Ti2In0.5Ga0.5N (P63/mmc), random alloy
functional: r²SCAN
enthalpy of mixing: 10.7 meV/atom
ΔH_mix/[x(1 − x)]: 0.171 eV per shared site
density ρ: 6.17 g/cm^3
volume expansion relative to Vegard's rule: 0.1 %

Cu2MgSiSe3.583S0.417 (Pmn2_1), chemically disordered alloy
functional: HSE06
calculated band gap in the presence of spin-orbit coupling: 2.18 eV
calculated bowing constant of the band gap: 0.16 eV

lutetium orthotantalate (I4_1/a), point defect Ti_Ta
functional: r²SCAN with HSE06 band edges
remark: further charges may be stable
E(+/-) - E_VBM: 0.99 eV
E_CBM - E(+/-): 5.02 eV
E(-/2-) - E_VBM: 5.08 eV
E_CBM - E(-/2-): 0.93 eV

BeCdS2 (Pna2_1)
functional: r²SCAN with HSE06 band edges
Fermi-level limit for hole doping measured upward from the top of the valence band: -0.08 eV
n-type pinning energy below the conduction band minimum: 0.45 eV

caesium selenocyanate (Pnma), point defect Va_C, in equilibrium with the phases into which the crystal would decompose
functional: r²SCAN+rVV10 with HSE06 band edges
defect formation enthalpy with the Fermi energy at midgap: 1.83 eV

PtGeSe4 (C2/m)
functional: HSE06
calculated monolayer band gap: 1.40 eV

(001) beta-niobium monohydride surface, top layer H, then Nb
functional: r²SCAN
electron work function: 4.17 eV

(010) SrCaC2O6 surface (Pmc2_1), top layer O, then 2 O, from the bulk band edges
functional: r²SCAN
ionization potential: 6.22 eV

delafossite CuGaO2 (R-3m), F on O's site
functional: r²SCAN with HSE06 band edges
E(+/0) - E_VBM: 2.38 eV
donor ionization energy (+/0): 0.07 eV

Sn5O2(PO4)2 (P-1), (001) surface, ending in O over O and P, from the bulk band edges
functional: HSE06
ionization potential: 6.11 eV

(001) GaZnRh4Fe2 surface (P4/mmm), top layer FeZn, then 2 Rh
functional: r²SCAN
electron work function: 3.42 eV

calcium difluoride (Fm-3m), Na_Ca–Va_Ca pair
functional: HSE06
remark: Na_Ca–v_Ca(-3) may not be converged
complex binding energy (energy cost of separating the pair) for Fermi energy at mid-gap: -1.02 eV
complex binding energy (energy cost of separating the pair) for Fermi energy at the conduction band edge: -1.02 eV

titanium pyroarsenate (C2/c), substitutional vanadium impurity at the Ti site, in the growth that favours it most
functional: r²SCAN with HSE06 band edges
defect formation enthalpy with the Fermi energy at midgap: 0.33 eV

Cu2Al2Te3Se (C2), Er on Cu's site
functional: HSE06
remark: further charges may be stable; 4f levels left out
E(2+/0) - E_VBM: 0.98 eV
E_CBM - E(2+/0): 1.06 eV
E(0/2-) - E_VBM: 1.91 eV
E_CBM - E(0/2-): 0.13 eV

CeAu4Si2 (Cmmm), (110) surface, ending in half a plane of Ce over Au
functional: r²SCAN
perpendicular relaxation of the outermost cerium atoms away from the slab's central plane: -0.24 Å

(100) ordered inverse spinel dizinc titanate surface, top layer a half-occupied layer of Zn, then 2 O
functional: r²SCAN
mean of the two principal surface stresses (tension positive): 0.4 N/m